Q: What does r²SCAN give for an O atom (bonded to 2 In and 2 Zn; 3.53 Å from the defect) at interstitial H (charge +1; as a hydroxyl; nearest metals Zn at 2.3 Å, Zn at 2.4 Å, Zn at 2.5 Å, Zn at 2.8 Å and In at 3.3 Å) in amorphous In-Zn-O with In:Zn = 1:3 (remark: not checked against measurements; a learned potential made the glass; includes a lasting rearrangement of the glass; without the cell's charged background, about 0.2 eV higher per unit of positive charge; with the core hole its sign may differ)?
A: The O 1s binding energy shift in the initial-state approximation, relative to the O mean in the pristine film is 0.01 eV and the initial-state O 1s core-level shift (CLS) from the same atom's binding energy in the pristine structure is 0.10 eV.

Q: What does r2SCAN with HSE06 band edges give for Pd incorporated on the Ta sublattice in anosovite-type tantalum(V) nitride (4c site, 6-fold coordinated by nitrogen, average site–N distance 2.08 Å)?
A: The 0–0 transition energy for hole capture starting from charge state +2 is 1.26 eV, the lattice relaxation energy for hole capture by the +2 charge state is 0.63 eV, the mean phonon energy ħω for hole capture at q = +2 is 144 meV and the crossing-point barrier for nonradiative multiphonon hole capture by the center in charge state +2 is 0.16 eV.

Q: What does r2SCAN ΔSCF on r2SCAN+rVV10 geometries give for a surface Hf atom (bonded to 6 O, and to N of the adsorbate; 1.1 Å below the adsorbate-free surface's top heavy atom; one of 2 alike) beside the adsorbed product of the step O-H* + Ta(NMe2)5 → O-Ta(NMe2)4* + HNMe2 on hydroxylated (001) face of monoclinic-phase HfO2 bearing 7.6 bridging OH groups per square nanometer (adsorbate coverage of 0.95 per nm²) (remark: its lab check passed, but had no case like this; the product may have lower forms; less sure for a transition metal in a compound)?
A: The Hf 4f7/2 CLS relative to the substrate component is -0.22 eV, the initial-state term of ΔE_B(Hf 4f7/2) relative to the substrate line is -0.21 eV and the ΔBE_final(Hf 4f7/2) vs. substrate peak is -0.01 eV.

Task: estimate the PBEsol on r2SCAN geometries result for Fe incorporated on the Nb sublattice in NbAl3 (niobium trialuminide) (I4/mmm) (remark: not checked against measurements).
Answer: solution energy of Fe relative to bulk Fe and bulk Nb 1.46 eV

Task: estimate the r²SCAN result for a normal As-As bond with 2 extra F atoms near the Al2O3/In0.5Ga0.5As(001) interface with As termination (1.2 Å into the In0.5Ga0.5As from its upper (001) interface with Al2O3, arsenic-terminated (interface 1)) (remark: one site in one model; the passivant doesn't stay bonded at the defect; the defect moves or rebonds away from this site; includes a wider rearrangement of the stack; not checked against measurements).
Answer: total detachment energy of 2 F to free atoms at unchanged charge state 0 10.01 eV, energy released on binding 2 free F atoms, E_F = E_VBM of In0.5Ga0.5As 10.01 eV, energy to remove 2 F atoms to the free-atom limit, Fermi level at the In0.5Ga0.5As midgap 10.01 eV and E_b relative to 2 isolated F atoms (E_b > 0 if bound), E_F at the conduction band minimum of In0.5Ga0.5As 10.01 eV

Task: estimate the GGA-PBEsol result for the step along [0-11] (that of faces tilted towards (100)) on the (211) surface of W (Im-3m) (unreconstructed, one layer high, from the vicinal (12 5 5) surface with terraces 15.5 Å wide, for the W atom with 10 neighbours within 3.28 Å).
Answer: outward displacement from the bulk position normal to the vicinal surface -0.10 angstrom, mean bond-length relaxation (d − d_bulk)/d_bulk -1.3 % and centre of gravity of the occupied d states referenced to the Fermi energy -2.26 eV

Q: What does RPBE at r2SCAN's lattice give for the O-Si pair (O_i–Si_Hf) in HfZrO4 (HZO) (Pc) (polar orthorhombic phase, Hf and Zr in alternate (001) planes, charge +2, at a 4-fold site of O, C1 symmetry, local vibrational mode: the 3rd highest of 5, mainly a stretch of O-O) (remark: its lab check passed, but had no case like this)?
A: The harmonic vibrational wavenumber is 869 cm-1.

Q: What does harmonic transition-state theory on optB88-vdW//rev-vdW-DF2 give for HCHO* dissociation to HCO* + H* on the (110) face of Al-terminated D0₂₃ (ZrAl3-type) ZrAl3 (remark: the same calculation in rev-vdW-DF2 missed its lab check on barriers)?
A: The log10(k_f/s⁻¹) at 200 °C is 2.2, the log10(k_f/s⁻¹) at 300 °C is 4.0, the log10(k_f/s⁻¹) at 400 °C is 5.4, the 300 °C reverse rate constant per site at unit coverages, log10(k/s⁻¹) is 7.2 and the log₁₀ of the surface reaction probability per collision from the gas phase at 300 °C is 0.0.

Q: What does harmonic transition-state theory on rev-vdW-DF2 give for the dissociation of adsorbed CH3CH(CH3)OH into adsorbed CH3CH(CH3)O and H on the Ru(0001) surface precovered with 1.9 MeCp ligands per nm² (1.59 nm² surface supercell) (remark: this method missed its lab check on clean surfaces' barriers; may be too fast, as any rise to the separated fragments isn't counted)?
A: The log10(k_f/s⁻¹) at 200 °C is 8.6, the log10(k_f/s⁻¹) at 300 °C is 9.3 and the log10(k_f/s⁻¹) at 400 °C is 9.9.

Task: estimate the r²SCAN result for Mn at the Mo(110)/N-terminated wurtzite AlN(000-1) coincidence interface (area per solute 0.84 nm², supercell with 6:5 surface cells, rotation angle 19.5°, in-plane strains in AlN of 1.4% and -0.6%) (remark: this method missed its lab check; an idealized interface, with no sites tried inside the AlN; includes a transfer of charge that parted faces wouldn't have).
Answer: Rice-Wang ΔW_sep per solute, solute retained on the cleaved AlN surface (< 0 embrittling) -2.32 eV and change in Griffith work of interfacial separation due to the solute, per unit area, solute on the AlN free surface after cleavage -0.44 J m-2

Task: estimate the DD-r2SCAN result for a N vacancy defect in h-boron nitride (P6_3/mmc) (net magnetization 1 μB (q = 0), 0 μB (q = -1)) (remark: such barriers missed their lab check, and real ones can be far lower).
Answer: classical electron trapping barrier from configuration-coordinate potential energy curves, defect charge 0 before capture 0.66 eV and Marcus barrier for electron capture in charge state 0 0.22 eV

Q: What does r2SCAN on PBEsol geometries give for Ta45Ti30N25 with an amorphous structure (structure obtained by quenching the liquid) (remark: a learned potential made the glass)?
A: The approximate relative weight of Ta states in the projected DOS at E_F is 55 %, the approximate relative weight of Ti states in the projected DOS at E_F is 42 % and the approximate relative weight of N states in the projected DOS at E_F is 3 %.

Q: What does r2SCAN + T-matrix give for Cl incorporated on the C sublattice in β-silicon carbide (q = +1) (remark: not checked against measurements; the defect's scattering is probably a little low; a charged defect's resonance can depend on the cell's size)?
A: The f_res,min from the phonon scattering phase shifts, sharp or broad resonance is 5.6 THz.

Task: estimate the r2SCAN+rVV10 result for a wurtzite-phase Al0.67Sc0.33N(0001) layer between two platinum (111) contacts held at the same potential (8-cation-plane film, zigzag-chain ordered alloy, fcc Pt electrodes strained in-plane to match the film, sharp interfaces, single domain, Ta monolayer in place of the interfacial Pt plane of the top electrode, P directed away from the top interface) (remark: the same calculation in HSE06 missed its lab check; an electrode reconstructed).
Answer: E_C − E_F at the interface that the polarisation points away from 0.80 eV, conduction-band offset from the electrode Fermi level (P toward the interface) 2.27 eV, φ_Bp at the interface where P points from the electrode into the film 2.60 eV and Schottky barrier for holes Φ_Bp (P toward the contact) 1.14 eV

Q: What does r2SCAN ΔSCF give for an O atom (neighbours Ga at 1.90 Å (which has 5 O), Ga at 1.95 Å (6 O), Zn at 1.97 Å (4 O); 2.69 Å from the defect) at interstitial H (charge -1; as H on metal; nearest metals Ga at 1.5 Å, Zn at 2.0 Å, Ga at 3.0 Å, Ga at 3.3 Å and Ga at 3.3 Å) in amorphous Ga-Zn-O with Ga:Zn = 5:1 (remark: not checked against measurements; a learned potential made the glass; usually not the lowest form at this charge; includes a lasting rearrangement of the glass; without the cell's charged background, about 0.2 eV higher per unit of positive charge)?
A: The O 1s core-level binding energy shift relative to the O average in the defect-free film is -1.31 eV.

Task: estimate the rev-vdW-DF2//r2SCAN+rVV10 result for the reaction CH3* + H* → CH4(g) (recombinative desorption) at two top atoms that face each other across a trough (In-CH3 and As-H) on otherwise clean InAs(110) (1.57 nm² cell) (remark: not checked against measurements).
Answer: reaction energy to the separated products -0.86 eV, surface reaction energy excluding product desorption -1.01 eV and energy cost of desorbing the gaseous product from the surface 0.14 eV

Task: estimate the r2SCAN on HSE06 geometries result for the In-Ca pair (In_Ga–Ca_Ga) in beta-gallium oxide (C2/m) (charge +1, spin 1, on the Ga site with 6 O at a mean 2.00 Å and the Ga site with 6 O at a mean 2.00 Å, about C1 symmetry, nucleus: O with 2 Ga at 1.90 to 2.07 Å and 1 Ca at 2.31 Å, 3.67 Å from the atom with the most spin).
Answer: ¹⁷O nuclear quadrupole coupling e²Qq/h -11.4 MHz and spin-up minus spin-down electron count in the atom's Voronoi cell 0.716 electrons

Task: estimate the r2SCAN with semicore states result for an O atom (bonded to 2 In and 1 Zn at 1.94 to 2.25 Å) in amorphous In-Zn-O with In:Zn = 1:5 (sample 6, generated by quenching, no defect introduced) (remark: such values missed their lab check; a learned potential made the glass).
Answer: NQCC C_Q for ¹⁷O -2.54 MHz

Q: What does LAK on r2SCAN geometries give for an O atom (bonded to 4 In; 2.68 Å from the defect) at interstitial H (charge -1; as H on metal; nearest metals In at 1.8 Å, In at 2.1 Å, In at 2.3 Å, In at 2.8 Å and In at 3.5 Å) in amorphous In-Ga-O with In:Ga = 3:1 (remark: such values missed their lab check; a learned potential made the glass; usually not the lowest form at this charge)?
A: The NQCC C_Q for ¹⁷O is 0.60 MHz.

Task: estimate the HSE06-D3(BJ)//r2SCAN+rVV10 result for the reaction NH2* → NH* + H* (decomposition of an adsorbed fragment; the group's H moves to a surface Si atom that is two bonds from its site, and its N atom bonds to a surface Si atom that is bonded to its site) at the two atoms of one dimer (Si-NH2 and Si-H) on Si(001)-(2×1) with no spectator adsorbates around the reaction site (surface cell area 2.36 nm²) (remark: not checked against measurements).
Answer: E_rxn 0.66 eV and best-site reaction energy to the product, among the sites sampled 0.00 eV

Task: estimate the transition-state theory on RPBE with rev-vdW-DF2's prefactor result for a single Y adatom on bare RuAl(110) (remark: the same calculation in r2SCAN+rVV10 missed its lab check on barriers).
Answer: adatom hop rate per path along the easy diffusion direction at 25 °C 18000 s⁻¹, adatom hop rate per path along the easy diffusion direction at 100 °C 860000 s⁻¹, adatom hop rate per path along the easy diffusion direction at 250 °C 7e+07 s⁻¹ and adatom hop rate per path along the easy diffusion direction at 400 °C 8.1e+08 s⁻¹

Task: estimate the r2SCAN with semicore states result for an In atom (bonded to 6 O at 2.04 to 2.35 Å) in non-crystalline In–Ga–Zn oxide with [In]:[Ga]:[Zn] = 10:1:1 (sample 6, generated by quenching, no defect introduced) (remark: such values missed their lab check, which had only other elements; a learned potential made the glass; the sign means little, as η is near 1).
Answer: indium-115 quadrupolar coupling C_Q 289 MHz

Q: What does r²SCAN give for Fd-3m diamond containing 5.5×10²¹ cm⁻³ of substitutional As (3.12% of all C sites) (periodically repeated neutral dopants, lattice constants fixed at the undoped r2SCAN values, no SOC) (remark: not checked against measurements)?
A: The electron–dopant coupling strength (RMS matrix element × cell volume, Δk = 1.25 Å⁻¹, 0.34 eV from the CB edge) is 14 eV Å³.

Task: estimate the transition-state theory on ωB97M-V//r2SCAN+rVV10 result for the reaction O-V(NMe2)3* → O-VH(NMe2)2* + MeN=CH2 (β-hydride elimination; following O-H* + V(NMe2)4 → O-V(NMe2)3* + HNMe2; the grafted V is bonded to one O of the surface) on α-cristobalite SiO2(101) with 4.9 single Si-OH groups per nm² (surface cell area 1.63 nm²) (remark: not checked against measurements; the products lie above the transition state; the reference surface isn't in its lowest form).
Answer: log10 k_IS→TS (k in s⁻¹, IS = start of the path) at 100 °C -14.8, log10 k_IS→TS (k in s⁻¹, IS = start of the path) at 200 °C -9.0, log10 k_IS→TS (k in s⁻¹, IS = start of the path) at 300 °C -5.3 and log10 k_IS→TS (k in s⁻¹, IS = start of the path) at 400 °C -2.6